Relaxed structures from a DFT study of an Al vacancy near the interface of SiO2 on the polar faces of Al0.25Ga0.75N

They can include metastable forms and reference structures, such as a clean host or a free molecule. Learned potentials proposed many of the starting structures, and made any amorphous part.

A periodic cell (Al39Ga118H12N150O146Si66, charge -2, net moment 1 μB), relaxed in HSE06:
531
Lattice="11.0371 11.4701 0 -11.9201 11.4701 0 0.8757 -0.6175 24.9292" pbc="T T T"
N -2.989 7.176 0.519
N -9.173 8.838 0.454
N 2.315 8.834 0.457
N -3.412 18.648 0.474
N -6.849 11.064 0.606
N 4.633 11.06 0.592
N -2.068 4.159 0.691
N 3.303 5.714 0.724
N 0.169 6.445 0.715
N -6.059 7.935 0.705
N 5.433 7.931 0.691
N -2.506 15.62 0.677
N -5.674 16.361 0.739
N 2.859 17.181 0.728
N -0.27 17.91 0.712
N 5.802 16.361 0.752
N -1.151 21.036 0.843
N -1.095 1.137 0.932
N 1.042 3.393 0.854
N -0.714 9.562 0.854
N -3.689 10.325 0.87
N 7.795 10.322 0.851
N -10.029 11.886 0.876
N 1.456 11.883 0.873
N -1.54 12.599 0.931
N -4.687 13.372 0.871
N 6.793 13.374 0.872
N 0.601 14.859 0.851
N -7.778 14.162 0.951
N 3.7 14.156 0.952
Ga -1.177 7.711 1.25
Ga -7.382 9.303 1.236
Ga 4.106 9.297 1.233
Ga -3.881 16.874 1.239
Ga -1.614 19.184 1.23
Ga -3.445 5.401 1.27
Ga 1.931 7.033 1.282
Ga -4.258 8.515 1.331
Ga 7.228 8.508 1.31
Al -10.416 10.066 1.292
Al 1.066 10.06 1.291
Ga -8.167 12.321 1.334
Ga 3.317 12.31 1.332
Ga -0.758 16.164 1.345
Ga 1.488 18.502 1.277
Ga -2.455 2.395 1.413
Ga 2.798 3.97 1.432
Ga -0.314 4.699 1.351
Al 5.029 6.172 1.382
Al 9.501 10.857 1.436
Ga -5.122 11.558 1.372
Ga 6.358 11.555 1.358
Ga -2.899 13.861 1.413
Ga 2.354 15.436 1.431
Al 4.583 17.641 1.386
Al 0.603 1.658 1.468
Al -1.981 10.853 1.45
Al 0.16 13.121 1.459
Ga -6.004 14.639 1.501
Ga 5.473 14.638 1.502
N -3.432 5.452 3.249
N -1.195 7.721 3.218
N -7.362 9.232 3.229
N 4.121 9.23 3.222
N 1.118 9.981 3.204
N -3.868 16.917 3.216
N -1.627 19.195 3.201
N 0.675 21.458 3.204
N 0.641 1.651 3.325
N -0.295 4.696 3.289
N 5.02 6.222 3.273
N 1.984 7.022 3.256
N -4.31 8.487 3.271
N 7.17 8.483 3.254
N -2.022 10.795 3.316
N 9.466 10.801 3.302
N -5.136 11.561 3.312
N 6.34 11.565 3.301
N -8.182 12.331 3.296
N 3.302 12.323 3.295
N 0.195 13.116 3.317
N -2.935 13.875 3.349
N 8.549 13.882 3.349
N -0.739 16.162 3.284
N 4.576 17.693 3.282
N 1.543 18.488 3.256
N 2.82 3.999 3.355
N -6 14.675 3.403
N 5.48 14.683 3.408
N 2.377 15.471 3.358
Ga -1.138 1.129 3.933
Ga -2.07 4.216 3.935
Al 3.273 5.752 3.912
Ga 0.18 6.487 3.888
Ga -2.952 7.225 3.907
Al -6.046 7.993 3.877
Al 5.428 7.99 3.887
Al 2.406 8.763 3.908
Ga -0.683 9.501 3.87
Ga -3.807 10.279 3.928
Ga 7.679 10.282 3.895
Ga -6.895 11.027 3.933
Ga 4.586 11.011 3.946
Ga -9.958 11.805 3.888
Ga 1.518 11.798 3.876
Ga -1.584 12.595 3.935
Ga 3.694 14.13 3.945
Ga 0.599 14.907 3.948
Ga -2.519 15.681 3.928
Al -5.583 16.446 3.913
Al 5.891 16.45 3.927
Al 2.832 17.223 3.912
Ga -0.265 17.953 3.876
Ga -3.387 18.684 3.874
Al 1.954 20.234 3.891
Ga -1.124 20.973 3.865
Ga 1.047 3.445 3.959
Ga -4.701 13.35 3.978
Ga 6.783 13.352 3.963
Ga -7.785 14.136 3.961
N 3.232 5.76 5.786
N 0.198 6.46 5.849
N -6.051 8.032 5.782
N 5.421 8.036 5.794
N 2.432 8.748 5.828
N -0.694 9.512 5.807
N 7.651 10.324 5.833
N -9.967 11.818 5.827
N 1.504 11.815 5.808
N -5.556 16.434 5.781
N 5.9 16.453 5.816
N 2.807 17.235 5.808
N -0.236 17.923 5.843
N -3.365 18.704 5.81
N 1.976 20.216 5.812
N -1.128 20.985 5.808
N 1.008 3.452 5.88
N -2.018 4.225 5.875
N -2.94 7.251 5.853
N -3.842 10.31 5.876
N -6.869 11.014 5.89
N 4.617 11.01 5.904
N -1.587 12.581 5.862
N 9.896 12.591 5.861
N -4.713 13.308 5.903
N 6.772 13.329 5.888
N -7.791 14.131 5.891
N 3.689 14.136 5.872
N 0.57 14.915 5.872
N -2.458 15.682 5.867
Al 1.951 6.986 6.427
Ga 7.192 8.503 6.41
Ga 9.448 10.788 6.444
Al 1.502 18.459 6.421
Ga 0.635 1.635 6.481
Ga 2.798 3.982 6.48
Al -0.274 4.709 6.467
Ga -3.382 5.47 6.524
Ga 5.026 6.225 6.536
Ga -1.155 7.746 6.476
Ga -4.288 8.511 6.504
Al -7.322 9.261 6.457
Ga 1.069 10.034 6.453
Ga -2.031 10.78 6.456
Al -5.14 11.56 6.491
Al 6.357 11.57 6.452
Ga -8.206 12.327 6.489
Ga 3.26 12.325 6.459
Ga 0.188 13.092 6.475
Ga -2.925 13.866 6.46
Ga 8.562 13.878 6.459
Ga -6.003 14.675 6.505
Ga 5.471 14.665 6.485
Ga 2.353 15.437 6.452
Al -0.722 16.166 6.452
Ga -3.832 16.933 6.514
Ga 4.585 17.724 6.504
Ga -1.603 19.212 6.457
Ga 0.629 21.512 6.462
Al 4.17 9.249 6.582
N -0.279 4.683 8.348
N 1.938 6.972 8.315
N 7.478 8.563 8.306
N 6.375 11.621 8.329
N -0.716 16.136 8.33
N 1.512 18.442 8.319
N 0.665 1.584 8.419
N 2.798 3.911 8.401
N 5.052 6.033 8.383
N -1.185 7.768 8.416
N -7.284 9.234 8.367
N -10.393 10.103 8.424
N 1.025 10.119 8.395
N -2.036 10.766 8.386
N 9.475 10.791 8.376
N -5.143 11.561 8.381
N -8.235 12.358 8.436
N 3.203 12.433 8.392
N 0.217 13.053 8.411
N -2.922 13.844 8.373
N 8.565 13.875 8.374
N -6.015 14.65 8.446
N 5.44 14.712 8.433
N 2.379 15.417 8.382
N -1.601 19.236 8.399
N -3.429 5.448 8.47
N -6.399 6.254 8.492
N -4.329 8.478 8.463
N 4.101 9.37 8.477
N -3.856 16.9 8.461
Ga 2.326 8.784 8.894
Ga 4.582 11.167 8.906
Al -7.786 14.167 8.935
Al 3.682 14.179 8.929
Ga -0.293 17.925 8.937
Ga 1.957 20.238 8.915
Ga -2.036 4.182 9.026
Ga 3.346 5.714 9.028
Ga 0.16 6.475 8.963
Ga -3.806 10.278 9.006
Ga 7.683 10.34 9.007
Ga -6.905 11.05 9.027
Al 1.518 11.833 9.049
Ga -1.594 12.567 8.974
Ga 9.894 12.59 8.976
Ga -4.693 13.364 9.023
Ga 6.797 13.405 9.019
Ga 0.608 14.859 9.03
Ga -2.488 15.624 9.013
Ga 2.854 17.169 9.028
Ga 1.051 3.401 9.05
Ga -2.944 7.241 9.11
Ga -0.693 9.542 9.097
Al -9.947 11.854 9.055
Al -5.61 16.43 9.124
Al 5.896 16.429 9.139
Ga -3.359 18.66 9.131
Ga -1.129 21.008 9.068
Al -6.037 8.012 9.154
Al 4.306 9.148 10.679
N 2.458 8.716 10.846
N -7.817 14.199 10.771
N 3.665 14.176 10.762
N -2.019 4.122 10.935
N 0.22 6.514 10.889
N -3.761 10.284 10.924
N 7.725 10.285 10.906
N 4.613 11.04 10.868
N -1.596 12.576 10.876
N 9.876 12.593 10.879
N -2.457 15.558 10.92
N -0.247 17.94 10.857
N 1.936 20.16 10.852
N 1.001 3.315 10.996
N 3.24 5.726 11.015
N -2.926 7.24 11.045
N -6.935 11.024 11.011
N 1.568 11.833 10.988
N -9.914 11.867 11.011
N -4.647 13.368 10.972
N 6.843 13.39 10.961
N 0.578 14.77 10.971
N 2.788 17.191 11.007
N -6.117 8.078 11.145
N -0.608 9.573 11.07
N -5.575 16.377 11.102
N 5.884 16.399 11.098
N -3.313 18.689 11.05
N -1.075 21.05 11.067
Al 1.96 6.997 11.204
Al 1.462 18.42 11.172
N 5.495 8.002 11.338
Ga 3.384 12.401 11.408
Ga -0.247 4.7 11.533
Ga -10.292 10.055 11.545
Ga -2.003 10.812 11.526
Ga 9.445 10.83 11.521
Ga -5.107 11.575 11.512
Ga 6.37 11.565 11.494
Ga -8.095 12.485 11.508
Al 0.142 12.993 11.549
Al -2.88 13.827 11.543
Al 8.6 13.851 11.55
Ga -0.699 16.127 11.512
Al 0.558 1.549 11.577
Ga 2.777 3.92 11.638
Ga 5.393 14.534 11.568
Ga -6.08 14.557 11.556
Ga 2.335 15.341 11.633
Ga -3.749 16.86 11.645
Ga -3.303 5.41 11.662
Ga -1.108 7.754 11.738
Ga -4.234 8.539 11.688
Ga 7.246 8.505 11.695
Al -7.516 9.338 11.653
Ga 1.251 10.015 11.706
Ga -1.55 19.197 11.738
Ga 5.02 6.253 11.819
Ga 4.547 17.684 11.799
O -6.884 13.438 13.025
O 4.652 13.47 13.017
O -8.75 9.714 13.116
O 0.214 0.931 13.182
H 2.783 3.762 13.162
O -0.204 12.479 13.178
O -2.623 13.604 13.241
O 8.887 13.631 13.242
H 2.392 15.276 13.158
H -1.255 19.314 13.244
O -0.138 5.157 13.28
H -1.007 7.837 13.265
O -4.989 11.401 13.285
O 6.501 11.393 13.262
O -0.533 16.579 13.257
O -2.829 5.245 13.396
O 7.685 8.926 13.436
O 1.796 9.731 13.433
O -3.221 16.696 13.365
O -3.956 8.927 13.461
O 4.515 17.541 13.635
O 4.908 5.953 13.655
O -2.389 11.048 13.718
O 9.044 11.075 13.82
Si -1.624 12.562 13.939
Si -3.969 10.426 14.027
Si 7.463 10.386 14.037
Si 9.834 12.556 13.966
Si -1.439 5.253 14.201
Si -1.84 16.681 14.175
O 3.218 7.738 14.542
Si -6.758 13.743 14.629
Si 4.735 13.733 14.623
Si -8.458 9.261 14.691
Si 2.71 9.275 14.667
O 2.787 19.143 14.69
O 4.051 10.2 14.756
O -5.552 14.848 14.758
O 5.884 14.897 14.796
Si 4.056 6.401 14.933
O -7.053 9.985 14.946
Si 3.67 17.808 14.975
O 3.254 14.159 15.128
O -1.456 6.568 15.19
O -8.207 14.237 15.151
O -1.775 15.463 15.231
O 2.534 16.669 15.232
O -1.837 17.998 15.156
O -1.343 4.037 15.259
O 2.908 5.282 15.28
O -0.862 1.483 15.494
O 6.693 10.335 15.486
O -6.384 12.47 15.545
O 5.142 12.472 15.529
O -1.319 12.917 15.488
O -4.539 10.519 15.554
O 1.127 3.246 15.694
Si 5.161 10.868 15.728
O 0.687 14.686 15.714
Si 2.652 3.785 15.823
O -9.582 9.575 15.817
Si -6.095 10.917 15.847
Si 2.224 15.191 15.813
O -3.787 5.591 15.923
O -4.205 17.057 15.856
Si -0.435 2.97 16.019
Si -0.881 14.403 16.016
Si -4.844 15.55 16.039
O 1.89 9.386 16.061
Si 6.635 15.54 16.08
Si -3.002 18.121 16.245
O 4.96 6.626 16.323
Si -2.587 6.66 16.316
O -6.474 6.538 16.358
O 8.624 8.249 16.472
O -2.91 8.248 16.592
O -1.004 21.105 16.593
O -0.62 9.618 16.728
O -3.837 14.496 16.743
O 7.671 14.483 16.721
O -6.054 15.771 17.095
Si 0.513 20.862 17.137
O 4.687 10.525 17.243
O 5.463 15.711 17.19
Si 0.886 9.325 17.293
Si 9.461 9.381 17.281
O 2.919 3.793 17.399
Si -2.071 9.376 17.413
O -6.549 10.573 17.354
O 2.525 15.242 17.38
O 8.586 10.729 17.523
O -0.891 3.044 17.589
Si 5.522 5.792 17.621
O -1.347 14.505 17.58
O -2.93 10.729 17.687
Si 5.109 17.205 17.691
O -2.508 17.636 17.712
O -2.064 6.152 17.766
O 0.627 19.403 17.886
Si -2.451 2.946 18.061
O 0.94 7.876 18.053
Si -2.905 14.437 18.072
O -10.099 10.534 18.228
O 1.324 10.488 18.356
O -4.605 6.252 18.531
O 6.863 6.285 18.454
O 4.345 5.635 18.714
Si 2.646 16.054 18.744
Si 3.1 4.597 18.76
Si 4.828 10.968 18.787
Si 7.953 11.468 18.843
O 8.353 13.021 18.817
O 3.906 17.076 18.754
O -2.058 20.394 18.787
Si -3.093 5.742 18.945
O -1.671 8.916 18.92
Si -6.573 11.006 18.905
O -3.108 13.066 18.884
Si -3.552 17.253 18.888
O 6.377 11.32 18.99
Si -3.494 11.514 19.006
O 1.342 16.993 18.953
O -2.942 4.129 19.073
O 1.793 5.498 19.066
O -7.469 12.348 19.086
O 3.98 12.333 19.066
O -3.39 15.643 19.058
O -5.062 11.394 19.245
Si 0.907 18.523 19.245
Si 1.333 7.015 19.375
O 4.378 9.716 19.744
O 3.386 3.407 19.805
O -7.091 9.729 19.778
Si -10.289 11.083 19.754
O 2.88 14.865 19.802
Si 1.189 11.064 19.865
O 2.083 1.149 19.98
O 1.63 12.609 20.042
O 2.135 19.249 20
O 2.57 7.778 20.076
Si 9.895 9.849 20.123
Si -8.354 13.301 20.068
Si 3.114 13.29 20.065
O 8.573 10.755 20.164
O 11.124 10.889 20.158
O -3.066 17.979 20.244
O -0.39 18.371 20.227
O -2.61 6.446 20.313
Si -1.583 9.835 20.257
O -2.853 10.813 20.321
O -0.33 10.842 20.332
O 0.065 6.838 20.384
Si -8.26 9.083 20.702
Si 3.249 9.088 20.731
O -9.415 10.211 20.793
O 2.123 10.235 20.883
Si -1.783 18.605 21.01
Si -1.351 7.094 21.099
O -1.939 20.199 21.266
O -1.522 8.683 21.367
O -7.579 13.329 21.48
O 3.934 13.346 21.454
O -6.128 11.203 22.11
O 5.37 11.209 22.093
O -7.862 8.643 22.219
O 3.664 8.656 22.25
O -1.851 17.942 22.517
O -1.421 6.445 22.607
Si -6.671 12.623 22.589
Si 4.816 12.625 22.575
O 5.363 4.204 23.226
O -5.353 8.637 23.181
O 6.164 8.637 23.174
O 4.919 15.675 23.233
O 0.004 4.294 23.293
O 1.583 7.311 23.262
O -0.449 15.777 23.279
O 1.117 18.785 23.266
O -1.251 1.927 23.384
O -2.696 4.094 23.398
O 2.77 4.704 23.352
O -4.096 6.251 23.427
O -5.48 13.415 23.353
O -1.681 13.39 23.369
O 5.997 13.417 23.358
O -3.134 15.556 23.38
O 2.324 16.171 23.352
O -4.512 17.732 23.4
O 1.563 0.872 23.511
Ga 6.033 10.374 23.537
O 1.116 12.329 23.515
O 4.689 6.615 23.554
O -2.778 8.325 23.619
O 8.747 8.34 23.57
Si 2.728 8.373 23.566
O -1.144 10.336 23.641
Ga -5.456 10.375 23.552
O 10.349 10.353 23.633
O -3.712 10.901 23.595
O 7.777 10.91 23.583
O 4.229 18.087 23.561
Si 2.268 19.847 23.558
Ga 1.209 5.572 23.694
Si -2.546 6.741 23.723
O -9.442 9.867 23.682
O 2.035 9.855 23.696
O -7.785 12.136 23.738
O 3.691 12.132 23.713
Ga -4.897 15.186 23.724
Ga 6.579 15.187 23.732
Ga 0.764 17.041 23.691
Si -2.958 18.225 23.667
Si -1.26 3.469 23.806
Si -1.699 14.931 23.793
Ga -0.182 0.596 23.886
Si 4.218 5.08 23.857
Si -5.337 7.24 23.864
Si 6.161 7.238 23.85
Ga -0.63 12.05 23.885
Si 3.771 16.548 23.86
Si -2.613 9.851 24.035
Si 8.879 9.861 24.014
Si 2.296 11.409 24.045
Si -9.186 11.417 24.05
H 1.944 2.757 24.76
H 0.109 9.041 24.765
H -3.847 12.717 24.778
H 7.635 12.724 24.778
H 1.506 14.223 24.757
H -0.326 20.518 24.754
H -6.816 13.573 24.868
H 4.665 13.566 24.868
